Calculated properties

| Compound | Symmetry | Case | Method | Remark | Surface energy [J/m2] |
|---|---|---|---|---|---|
| Ba6Sr2Pd | Fm-3m | (111) surface, 7.2 Å film | optB88-vdW | doubtful: it includes the strain energy of another functional's geometry | 0.30 |
| ordered InP₀.₂As₀.₈ | Imm2 | (100)-oriented surface, thickness t = 4.3 Å | PBEsol | - | 0.49 |
| La₅NS₄ | I4/mmm | (110)-oriented surface, thickness t = 8.6 Å | r2SCAN+SOC | doubtful: it includes the strain energy of another functional's geometry | 0.53 |
| CuAuSeS₃ | P2₁/m | (001)-oriented surface, thickness t = 22.9 Å | MS0 | doubtful: it includes the strain energy of another functional's geometry | 0.17 |
| ZnAg₂Sr | R3m | (112̄0)-oriented surface, thickness t = 6.8 Å | MS-B86bl | doubtful: it includes the strain energy of another functional's geometry | 0.68 |
| BaB6 | Pm-3m | (311) surface, 3.8 Å film | PBEsol | - | 2.09 |
| ZnPt₂Si₂ | C2/m | (110)-oriented surface, thickness t = 4.1 Å | PET-OMat-S (machine-learned potential) | - | 1.21 |
| Pt3Al2 | P63/mmc | (10-11) surface, 8.8 Å film | PBEsol | - | 1.78 |
| Ag₅Au | P4/mmm | (101)-oriented surface, thickness t = 11.2 Å | PET-MAD-S 1.6 (machine-learned potential) | - | 1.07 |
| W5RuPt4 | P4/mmm | (101) surface, 10.8 Å film | LDA | doubtful: it includes the strain energy of another functional's geometry | 3.58 |
| ordered Mg₀.₅Cd₀.₅Te | Pmn2₁ | (110)-oriented surface, thickness t = 11.9 Å | MS2 | doubtful: it includes the strain energy of another functional's geometry | 0.29 |
| Sc5S6 | C2/m | (010) surface, 10.9 Å film | r2SCAN | - | 1.56 |
| double perovskite La₂LiSbO₆ | - | (010)-oriented surface, thickness t = 11.5 Å | PBEsol | - | 1.16 |
| Zn₆Au₃Ca₂ | P6̄2m | (101̄0)-oriented surface, thickness t = 6.6 Å | r2SCAN | - | 1.01 |
| Ti3Ir2Ge3 | P-62m | (10-10) surface, 12.2 Å film | r2SCAN | - | 2.11 |
| AlZnPtRu | F4̄3m | (110)-oriented surface, thickness t = 4.2 Å | r2SCAN | - | 2.09 |